Ta4Ni2N [Fd-3m]
functional: r²SCAN
modulus of rigidity (G): 127 GPa
Young's modulus E: 328 GPa

ZnO [F-43m]
functional: Boltzmann equation in r²SCAN
ratio of coherence conductivity κ_c to total lattice thermal conductivity κ_L at 300 K (BTE with the r2SCAN functional): 0.50 %
ratio of largest to smallest principal lattice thermal conductivity at 300 K from the phonon Boltzmann equation at the r²SCAN level: 1.00
lattice thermal conductivity along the least conductive direction at 300 K (BTE, r2SCAN): 53.11 W/m·K
average phonon linewidth-to-frequency ratio at 300 K from the Boltzmann transport equation with r2SCAN: 0.72 %
average lattice thermal conductivity at 300 K from the Boltzmann transport equation with r2SCAN: 53.11 W/m·K
observed: ZnO (P63mc): thermal conductivity = 60 W/(m K) (ceramic, 298 K, 0.5% porosity)

Ag3Bi4O12 [Im-3], (110) surface
functional: r²SCAN+rVV10
surface energy γ: 0.99 J m⁻²

CdZnTe2 [I-42d]
functional: ensemble Monte Carlo (on r²SCAN's valleys corrected by HSE06)
average electron velocity over the first 50 nm at 100 kV/cm: 4.12 10⁷ cm/s
electron drift velocity at 100 kV/cm: 0.53 10⁷ cm/s